Crystal	Space group	Case	Theory	Remark	Result
strontium niobium gallium silicate	P321	-	HSE06	-	largest principal value of the lattice thermal conductivity tensor at room temperature (HSE06, phonon BTE) 2.02 W m-1 K-1
Bi₃Ba₅O₁₁ (100) surface	Amm2	-	r2SCAN+rVV10	perhaps lowered by a distortion	γ_surf 0.57 J/m²
Cr₂Y₂O₇	I4₁/a	-	HSE06, on the structure from r2SCAN+U, of the electrons alone, at long wavelengths	-	double refraction 0.005; RI 2.427
MgZrN2	I41/amd	-	Boltzmann equation in the hybrid HSE06	-	wave-like tunneling fraction of κL at room temperature from the Boltzmann transport equation with HSE06 3.58 %; anisotropy factor κ_lat(max)/κ_lat(min) at room temperature from the BTE with the HSE06 hybrid functional 1.23; lattice contribution to the thermal conductivity at room temperature, minimized over direction (Boltzmann equation, HSE06 hybrid functional) 11.04 W m-1 K-1; HSE06 mean relative line width of the phonon modes at room temperature from the Peierls-Boltzmann equation 1.71 %; average lattice thermal conductivity at room temperature (HSE06) 12.7 W m-1 K-1
ScAuS₂	P6₃/mmc	-	r2SCAN+rVV10	with spin-orbit coupling	energy relative to the most stable decomposition products 51 meV/atom
AlGa₄Co (100) surface	I4/mcm	spin-paired calculation	r²SCAN	-	E_vac − EF 4.32 eV
SiSe	Cmc21	temperature: 300	HSE06+D3	-	largest principal value of the lattice thermal conductivity tensor at room temperature (HSE06, phonon BTE) 18.17 W m-1 K-1; κL,avg (300 K, isotopically pure, BTE, HSE06) 11.93 W m-1 K-1; four-phonon scattering fraction for heat-carrying phonons at room temperature (BTE, HSE06) 17.0 %; phonon mean free path at 50% cumulative lattice thermal conductivity at room temperature (BTE, HSE06) 27.6 nm; κL along a at room temperature (HSE06, BTE) 18.17 W m-1 K-1; HSE06 phonon thermal conductivity in the b direction at room temperature from Boltzmann transport theory 1.67 W m-1 K-1
Sc6Bi5Te	C2/m	-	r²SCAN	-	net spin moment 0.00 μB/atom
ZrSc₅C₄	C2/m	-	r²SCAN	-	theoretical density 3.85 g/cm3; energy relative to the most stable decomposition products 20 meV/atom; atomisation energy per atom 6.29 eV atom⁻¹; DOS(EF) 0.21 per eV per atom
Sr3Al2O6	I4/mmm	-	r2SCAN+rVV10	-	bulk modulus K 138 GPa
CuTi₂O₁₀P₂	P2₁/c	-	r2SCAN+U	without scattering by spins	a-axis lattice thermal conductivity κ_lat at room temperature (r2SCAN+U, phonon BTE) 3.44 W m-1 K-1; lattice contribution to the thermal conductivity along b at room temperature (Peierls–Boltzmann equation, r2SCAN with a Hubbard U correction) 3.75 W m-1 K-1; c-axis lattice thermal conductivity at room temperature from the Boltzmann transport equation with r2SCAN+U 2.94 W m-1 K-1; r2SCAN+U Boltzmann-transport lattice thermal conductivity κl along the highest-κ direction at room temperature 3.75 W m-1 K-1; average lattice thermal conductivity of the isotopically pure crystal at room temperature (BTE, r2SCAN+U) 3.46 W m-1 K-1
Ti₂Cd₃O₇	Cmc2₁	temperature: 300, mass of: Cd, mass: 40.0	Boltzmann equation in r2SCAN, with Cd's mass set to 40	-	off-diagonal share of the phonon thermal conductivity at room temperature from r2SCAN Boltzmann transport with one atomic species assigned a different mass 31.43 %; r2SCAN BTE 4ph share of heat-carrying phonon scattering at room temperature with mass substitution on one element 11.7 %; phonon MFP at 50% κL accumulation at room temperature from the r2SCAN BTE with the atomic mass of one element modified 22.9 nm; BTE-calculated LTC along the a axis at room temperature using r2SCAN with one element assigned a different mass 3.20 W m-1 K-1; b-axis lattice thermal conductivity at room temperature (BTE, r2SCAN) with the atomic mass of one element changed 3.08 W m-1 K-1; κph ∥ c (300 K, phonon BTE, DFT-r2SCAN, modified mass for one element) 2.94 W m-1 K-1
BiLi₃O₄	P2/c	-	HSE06, with r2SCAN's spin-orbit correction	-	calculated bandgap of the photodiode absorber 3.11 eV
CdMg₄Te₅ (101̄0) surface	P3m1	-	r2SCAN+rVV10	-	γ_surf 0.41 J/m²
InZn₂Se₄	I4̄	-	r2SCAN+rVV10	-	volume 24.7 Å^3/atom
ZrSc₄Y	Amm2	-	r²SCAN	-	ω_max(Γ) without LO-TO splitting 216 cm⁻¹; minimum optical vibrational frequency 77 cm⁻¹; rms vibrational wavenumber 139 cm⁻¹